Calculated properties

Within rev-vdW-DF2, the band of the Si-O stretch of OH bonded to Si (mixed with the bend of OH bonded to Si; motion of the slab's own bonds; the higher in wavenumber of 2 such; one mode per cell) at the reacting site before the step O-H* + Ir(MeCp)(chd) → O-Ir(chd)* + MeCpH (chd = 1,3-cyclohexadiene) on Q³ α-cristobalite SiO$_{2}$(101) surface (4.9 SiOH nm⁻²) (slab model with a cell area of 1.6 nm²) (remark: such values missed their lab check in r2SCAN+rVV10) is found to have a harmonic wavenumber of 941 cm-1.